Simulation summary

Zn2Os(CN)6 (Immm) | r²SCAN+rVV10 | lowest optical phonon frequency 33 cm^-1 | highest zone-centre vibrational frequency including the LO shift 2249 cm^-1 | total bandwidth of hyperbolic dispersion 232 cm^-1 | frequency of the softest polar mode 136 cm^-1